Relaxed structures from a DFT study of Pd on W's site at the ⟨100⟩ edge dislocation in W (Im-3m)

They can include metastable forms and reference structures, such as a clean host or a free molecule. Learned potentials proposed many of the starting structures, and made any amorphous part.

The defect in the dipole's cell (PdW587), relaxed in PBEsol with the first 382 atoms held:
588
Lattice="33.445 0 0 0.0809 31.2054 2.2307 0 0 8.9226" pbc="T T T"
W 2.45 0.112 2.232
W 15.821 0.064 2.232
W 5.795 0.27 2.232
W 12.425 0.322 2.232
W 9.115 0.389 2.233
W 24.232 1.835 2.231
W 20.968 1.888 2.232
W 27.504 1.912 2.231
W 30.802 2.045 2.232
W 17.658 2.068 2.232
W 0.664 2.185 2.232
W 3.999 2.333 2.232
W 14.274 2.309 2.232
W 7.396 2.539 2.232
W 10.779 2.627 2.232
W 22.636 4.068 2.231
W 25.859 4.076 2.231
W 19.402 4.161 2.232
W 29.096 4.163 2.231
W 16.137 4.323 2.232
W 32.348 4.284 2.231
W 2.171 4.414 2.232
W 12.809 4.541 2.233
W 5.481 4.56 2.232
W 8.957 4.834 2.232
W 21.084 6.326 2.231
W 24.266 6.288 2.231
W 27.449 6.329 2.231
W 17.896 6.437 2.232
W 30.641 6.422 2.231
W 0.392 6.541 2.232
W 14.69 6.59 2.232
W 3.595 6.667 2.232
W 11.393 6.681 2.233
W 6.807 6.814 2.232
W 22.718 8.534 2.231
W 25.854 8.534 2.232
W 19.59 8.608 2.232
W 28.993 8.598 2.231
W 16.487 8.743 2.232
W 32.126 8.707 2.232
W 1.792 8.837 2.232
W 13.454 8.913 2.232
W 4.85 8.987 2.232
W 7.802 9.185 2.233
W 10.563 9.183 2.232
W 21.205 10.814 2.231
W 24.3 10.77 2.231
W 27.401 10.803 2.231
W 18.135 10.932 2.232
W 30.495 10.9 2.231
W 0.12 11.032 2.232
W 15.109 11.109 2.232
W 3.159 11.185 2.232
W 12.132 11.34 2.232
W 6.156 11.366 2.233
W 9.147 11.52 2.232
W 31.969 13.237 2.232
W 16.683 13.304 2.232
W 1.557 13.392 2.232
W 13.679 13.516 2.232
W 4.576 13.559 2.232
W 7.603 13.698 2.233
W 10.657 13.694 2.232
W 33.437 15.603 2.232
W 15.21 15.702 2.232
W 3.022 15.76 2.233
W 6.063 15.893 2.233
W 9.124 15.944 2.233
W 12.184 15.875 2.233
W 1.46 17.969 2.232
W 4.512 18.101 2.233
W 13.72 18.072 2.232
W 7.584 18.179 2.233
W 10.661 18.172 2.233
W 2.935 20.306 2.233
W 6.028 20.403 2.233
W 9.13 20.437 2.233
W 12.224 20.392 2.233
W 4.436 22.608 2.233
W 7.576 22.673 2.232
W 10.712 22.672 2.233
W 2.789 24.784 2.233
W 5.981 24.877 2.233
W 9.164 24.918 2.233
W 12.345 24.88 2.233
W 1.082 26.922 2.233
W 4.334 27.044 2.233
W 14.027 27.045 2.232
W 7.571 27.131 2.233
W 10.794 27.138 2.233
W 32.765 29.021 2.232
W 15.771 29.138 2.232
W 2.628 29.161 2.232
W 5.926 29.295 2.233
W 12.462 29.318 2.232
W 9.198 29.371 2.233
W 17.608 31.142 2.232
W 30.98 31.095 2.232
W 0.782 0.036 4.463
W 4.119 0.189 4.463
W 14.101 0.205 4.463
W 7.46 0.346 4.463
W 10.766 0.388 4.463
W 22.601 1.844 4.462
W 25.863 1.861 4.462
W 19.317 1.969 4.462
W 29.15 1.976 4.462
W 32.454 2.115 4.462
W 15.971 2.182 4.463
W 2.324 2.257 4.463
W 5.684 2.424 4.463
W 12.457 2.529 4.462
W 9.075 2.605 4.463
W 21.022 4.102 4.462
W 24.245 4.059 4.462
W 27.475 4.113 4.462
W 17.77 4.238 4.462
W 30.719 4.221 4.462
W 0.532 4.348 4.462
W 14.488 4.428 4.463
W 3.808 4.481 4.462
W 7.179 4.674 4.463
W 10.594 4.912 4.462
W 22.674 6.297 4.462
W 25.855 6.3 4.462
W 19.489 6.374 4.462
W 29.042 6.37 4.462
W 16.29 6.512 4.463
W 32.237 6.48 4.462
W 1.988 6.603 4.462
W 5.187 6.731 4.463
W 13.061 6.655 4.463
W 8.479 6.904 4.462
W 24.284 8.525 4.462
W 21.151 8.563 4.462
W 27.423 8.559 4.462
W 30.56 8.65 4.462
W 18.032 8.67 4.462
W 0.24 8.77 4.463
W 14.951 8.826 4.463
W 3.329 8.908 4.463
W 11.968 9.009 4.462
W 6.335 9.067 4.464
W 9.197 9.36 4.463
W 22.75 10.782 4.462
W 25.85 10.777 4.462
W 28.95 10.845 4.462
W 19.666 10.865 4.462
W 16.614 11.014 4.463
W 32.033 10.962 4.462
W 1.644 11.107 4.463
W 13.614 11.212 4.463
W 4.661 11.273 4.463
W 7.637 11.475 4.463
W 10.658 11.481 4.463
W 0.043 13.313 4.463
W 15.179 13.408 4.463
W 3.068 13.475 4.463
W 6.085 13.639 4.463
W 12.176 13.619 4.463
W 9.13 13.722 4.463
W 1.507 15.683 4.463
W 4.54 15.831 4.463
W 13.7 15.797 4.463
W 7.59 15.933 4.464
W 10.656 15.926 4.463
W 2.984 18.04 4.463
W 12.194 18.133 4.463
W 6.046 18.15 4.464
W 9.123 18.187 4.464
W 4.48 20.361 4.463
W 7.579 20.429 4.463
W 10.68 20.424 4.464
W 2.869 22.557 4.463
W 6.007 22.647 4.463
W 12.279 22.643 4.463
W 9.146 22.681 4.463
W 4.387 24.836 4.464
W 7.574 24.906 4.463
W 10.756 24.91 4.463
W 2.711 26.986 4.463
W 5.955 27.093 4.463
W 9.185 27.148 4.463
W 12.408 27.104 4.463
W 0.975 29.091 4.463
W 4.28 29.231 4.463
W 14.113 29.237 4.463
W 7.566 29.345 4.463
W 10.829 29.363 4.463
W 32.647 31.17 4.463
W 2.45 0.112 6.693
W 15.821 0.064 6.694
W 5.795 0.27 6.694
W 12.425 0.322 6.694
W 9.115 0.389 6.694
W 24.232 1.835 6.693
W 20.968 1.888 6.693
W 27.504 1.912 6.693
W 30.802 2.045 6.693
W 17.658 2.068 6.693
W 0.664 2.185 6.693
W 3.999 2.333 6.693
W 14.274 2.309 6.694
W 7.396 2.539 6.694
W 10.779 2.627 6.694
W 22.636 4.068 6.693
W 25.859 4.076 6.693
W 19.402 4.161 6.693
W 29.096 4.163 6.693
W 16.137 4.323 6.693
W 32.348 4.284 6.693
W 2.171 4.414 6.693
W 12.809 4.541 6.694
W 5.481 4.56 6.694
W 8.957 4.834 6.694
W 21.084 6.326 6.693
W 24.266 6.288 6.693
W 27.449 6.329 6.693
W 17.896 6.437 6.693
W 30.641 6.422 6.693
W 0.392 6.541 6.693
W 14.69 6.59 6.693
W 3.595 6.667 6.693
W 11.393 6.681 6.694
W 6.807 6.814 6.693
W 22.718 8.534 6.693
W 25.854 8.534 6.693
W 19.59 8.608 6.693
W 28.993 8.598 6.693
W 16.487 8.743 6.693
W 32.126 8.707 6.693
W 1.792 8.837 6.693
W 13.454 8.913 6.693
W 4.85 8.987 6.694
W 7.802 9.185 6.694
W 10.563 9.183 6.694
W 21.205 10.814 6.693
W 24.3 10.77 6.692
W 27.401 10.803 6.693
W 18.135 10.932 6.693
W 30.495 10.9 6.693
W 0.12 11.032 6.693
W 15.109 11.109 6.693
W 3.159 11.185 6.693
W 12.132 11.34 6.693
W 6.156 11.366 6.694
W 9.147 11.52 6.694
W 31.969 13.237 6.693
W 16.683 13.304 6.693
W 1.557 13.392 6.693
W 13.679 13.516 6.694
W 4.576 13.559 6.694
W 7.603 13.698 6.694
W 10.657 13.694 6.694
W 33.437 15.603 6.694
W 15.21 15.702 6.693
W 3.022 15.76 6.694
W 6.063 15.893 6.694
W 9.124 15.944 6.694
W 12.184 15.875 6.694
W 1.46 17.969 6.694
W 4.512 18.101 6.694
W 13.72 18.072 6.694
W 7.584 18.179 6.694
W 10.661 18.172 6.694
W 2.935 20.306 6.694
W 6.028 20.403 6.694
W 9.13 20.437 6.694
W 12.224 20.392 6.694
W 4.436 22.608 6.694
W 7.576 22.673 6.694
W 10.712 22.672 6.694
W 2.789 24.784 6.694
W 5.981 24.877 6.694
W 9.164 24.918 6.694
W 12.345 24.88 6.694
W 1.082 26.922 6.694
W 4.334 27.044 6.694
W 14.027 27.045 6.694
W 7.571 27.131 6.694
W 10.794 27.138 6.694
W 32.765 29.021 6.693
W 15.771 29.138 6.694
W 2.628 29.161 6.694
W 5.926 29.295 6.694
W 12.462 29.318 6.694
W 9.198 29.371 6.694
W 17.608 31.142 6.693
W 30.98 31.095 6.693
W 0.782 0.036 8.924
W 4.119 0.189 8.924
W 14.101 0.205 8.925
W 7.46 0.346 8.925
W 10.766 0.388 8.925
W 22.601 1.844 8.924
W 25.863 1.861 8.924
W 19.317 1.969 8.924
W 29.15 1.976 8.924
W 32.454 2.115 8.924
W 15.971 2.182 8.924
W 2.324 2.257 8.924
W 5.684 2.424 8.925
W 12.457 2.529 8.924
W 9.075 2.605 8.925
W 21.022 4.102 8.924
W 24.245 4.059 8.924
W 27.475 4.113 8.924
W 17.77 4.238 8.924
W 30.719 4.221 8.924
W 0.532 4.348 8.924
W 14.488 4.428 8.925
W 3.808 4.481 8.924
W 7.179 4.674 8.924
W 10.594 4.912 8.924
W 22.674 6.297 8.924
W 25.855 6.3 8.924
W 19.489 6.374 8.924
W 29.042 6.37 8.923
W 16.29 6.512 8.924
W 32.237 6.48 8.924
W 1.988 6.603 8.924
W 5.187 6.731 8.925
W 13.061 6.655 8.925
W 8.479 6.904 8.924
W 24.284 8.525 8.924
W 21.151 8.563 8.924
W 27.423 8.559 8.924
W 30.56 8.65 8.924
W 18.032 8.67 8.924
W 0.24 8.77 8.924
W 14.951 8.826 8.924
W 3.329 8.908 8.924
W 11.968 9.009 8.924
W 6.335 9.067 8.925
W 9.196 9.36 8.925
W 22.75 10.782 8.924
W 25.85 10.777 8.924
W 28.95 10.845 8.924
W 19.666 10.865 8.924
W 16.614 11.014 8.925
W 32.033 10.962 8.924
W 1.644 11.107 8.925
W 13.614 11.212 8.924
W 4.661 11.273 8.925
W 7.637 11.475 8.925
W 10.658 11.481 8.925
W 0.043 13.313 8.925
W 15.179 13.408 8.924
W 3.068 13.475 8.924
W 6.085 13.639 8.925
W 12.176 13.619 8.925
W 9.13 13.722 8.925
W 1.507 15.683 8.924
W 4.54 15.831 8.924
W 13.7 15.797 8.924
W 7.59 15.933 8.924
W 10.656 15.926 8.924
W 2.984 18.04 8.924
W 12.194 18.133 8.924
W 6.046 18.15 8.924
W 9.123 18.187 8.924
W 4.48 20.361 8.924
W 7.579 20.429 8.924
W 10.68 20.424 8.924
W 2.869 22.557 8.924
W 6.007 22.647 8.924
W 12.279 22.643 8.924
W 9.146 22.681 8.924
W 4.387 24.836 8.924
W 7.574 24.906 8.924
W 10.756 24.91 8.924
W 2.711 26.986 8.924
W 5.955 27.093 8.924
W 9.185 27.148 8.924
W 12.408 27.104 8.924
W 0.975 29.091 8.924
W 4.28 29.231 8.924
W 14.113 29.237 8.924
W 7.566 29.345 8.924
W 10.829 29.363 8.924
W 32.647 31.17 8.924
W 22.768 13.035 2.231
W 25.846 13.027 2.231
W 19.71 13.136 2.232
W 28.917 13.105 2.232
W 21.245 15.333 2.231
W 24.305 15.26 2.232
W 27.369 15.309 2.231
W 30.409 15.446 2.233
W 18.22 15.508 2.232
W 22.774 17.517 2.231
W 25.825 17.505 2.233
W 28.851 17.649 2.231
W 19.757 17.702 2.232
W 31.871 17.816 2.232
W 16.751 17.906 2.231
W 24.288 19.692 2.21
W 27.268 19.838 2.228
W 21.317 19.883 2.228
W 30.266 20.023 2.229
W 18.333 20.103 2.229
W 33.307 20.176 2.232
W 15.3 20.276 2.232
W 22.905 22.051 2.25
W 28.56 22.221 2.229
W 20.009 22.296 2.229
W 31.628 22.371 2.232
W 1.3 22.5 2.231
W 16.955 22.464 2.233
W 13.843 22.598 2.231
W 26.582 24.389 2.223
W 22.024 24.512 2.243
W 29.819 24.538 2.23
W 18.746 24.615 2.23
W 33.032 24.666 2.232
W 15.536 24.768 2.232
W 24.446 26.379 2.237
W 27.935 26.64 2.231
W 20.62 26.669 2.229
W 31.251 26.79 2.231
W 17.295 26.882 2.231
W 22.646 28.584 2.232
W 26.028 28.665 2.229
W 19.156 28.898 2.23
W 29.426 28.87 2.231
W 24.314 30.819 2.231
W 21.002 30.888 2.232
W 27.632 30.934 2.231
W 25.623 22.018 2.274
W 24.306 13.017 4.462
W 21.235 13.074 4.462
W 27.383 13.056 4.462
W 18.192 13.213 4.462
W 30.446 13.166 4.462
W 22.773 15.28 4.462
W 25.839 15.271 4.462
W 19.73 15.415 4.462
W 28.89 15.375 4.462
W 31.923 15.524 4.463
W 16.716 15.606 4.462
W 24.3 17.49 4.462
W 21.256 17.59 4.462
W 27.345 17.563 4.462
W 30.361 17.733 4.462
W 18.255 17.804 4.462
W 33.386 17.895 4.462
W 15.24 17.997 4.463
W 22.778 19.723 4.462
W 25.792 19.723 4.462
W 28.764 19.934 4.462
W 19.831 20.004 4.463
W 31.781 20.101 4.462
W 1.394 20.245 4.463
W 16.824 20.194 4.462
W 13.767 20.342 4.463
W 24.239 21.824 4.462
W 27.107 22.136 4.461
W 21.469 22.212 4.463
W 30.102 22.298 4.463
W 18.48 22.381 4.462
W 33.187 22.438 4.463
W 15.401 22.537 4.463
W 24.926 24.31 4.463
W 28.229 24.477 4.462
W 20.361 24.554 4.462
W 31.431 24.604 4.463
W 1.189 24.727 4.463
W 17.142 24.695 4.462
W 13.942 24.832 4.463
W 22.821 26.297 4.463
W 26.232 26.532 4.462
W 29.613 26.725 4.462
W 18.943 26.782 4.462
W 32.894 26.858 4.463
W 15.661 26.968 4.463
W 24.35 28.608 4.462
W 20.968 28.684 4.463
W 27.741 28.781 4.462
W 31.101 28.948 4.462
W 17.458 29.024 4.462
W 22.661 30.821 4.462
W 25.968 30.861 4.462
W 19.326 31.002 4.462
W 29.309 31.016 4.462
W 25.621 22.02 6.648
W 22.768 13.035 6.693
W 25.845 13.027 6.693
W 19.71 13.136 6.693
W 28.917 13.105 6.692
W 21.245 15.333 6.693
W 24.305 15.26 6.691
W 27.369 15.309 6.693
W 30.409 15.446 6.692
W 18.22 15.508 6.693
W 22.775 17.517 6.693
W 25.825 17.505 6.691
W 28.851 17.649 6.694
W 19.757 17.702 6.693
W 31.871 17.816 6.693
W 16.751 17.906 6.693
W 24.289 19.693 6.715
W 27.268 19.838 6.695
W 21.317 19.882 6.697
W 30.266 20.023 6.696
W 18.333 20.103 6.696
W 33.307 20.176 6.693
W 15.3 20.276 6.693
W 22.903 22.052 6.674
W 28.56 22.221 6.695
W 20.008 22.296 6.696
W 31.628 22.371 6.693
W 1.3 22.5 6.695
W 16.954 22.464 6.692
W 13.843 22.598 6.694
W 26.581 24.39 6.701
W 22.024 24.512 6.681
W 29.819 24.538 6.695
W 18.746 24.615 6.695
W 33.032 24.666 6.693
W 15.536 24.768 6.693
W 24.447 26.379 6.687
W 27.935 26.64 6.694
W 20.62 26.669 6.694
W 31.251 26.79 6.694
W 17.295 26.882 6.694
W 22.646 28.584 6.692
W 26.028 28.665 6.695
W 19.156 28.898 6.695
W 29.426 28.871 6.693
W 24.314 30.819 6.693
W 21.002 30.888 6.693
W 27.632 30.934 6.694
W 24.306 13.019 8.923
W 21.234 13.074 8.923
W 27.384 13.055 8.923
W 18.192 13.214 8.924
W 30.446 13.167 8.924
W 22.772 15.279 8.923
W 25.839 15.27 8.923
W 19.729 15.413 8.923
W 28.892 15.371 8.923
W 31.924 15.525 8.924
W 16.716 15.607 8.924
W 24.299 17.472 8.923
W 21.253 17.587 8.923
W 27.348 17.553 8.923
W 30.361 17.732 8.924
W 18.256 17.805 8.923
W 33.385 17.896 8.924
W 15.241 17.997 8.924
W 22.771 19.723 8.924
W 25.797 19.701 8.923
W 28.761 19.94 8.923
W 19.833 20.011 8.924
W 31.781 20.104 8.924
W 1.395 20.245 8.924
W 16.825 20.198 8.924
W 13.767 20.342 8.924
Pd 24.294 21.836 8.922
W 27.02 22.135 8.923
W 21.559 22.207 8.924
W 30.071 22.3 8.924
W 18.514 22.384 8.923
W 33.181 22.438 8.924
W 15.409 22.536 8.924
W 24.836 24.346 8.925
W 20.382 24.539 8.923
W 28.219 24.467 8.923
W 31.431 24.601 8.924
W 1.19 24.727 8.924
W 17.144 24.692 8.924
W 13.942 24.832 8.924
W 22.822 26.292 8.925
W 26.227 26.518 8.924
W 29.606 26.719 8.924
W 18.949 26.772 8.923
W 32.893 26.857 8.924
W 15.662 26.967 8.924
W 24.346 28.606 8.923
W 20.969 28.684 8.924
W 27.737 28.775 8.923
W 31.101 28.947 8.924
W 17.46 29.024 8.924
W 22.662 30.822 8.923
W 25.969 30.861 8.924
W 19.327 31.003 8.924
W 29.308 31.015 8.924
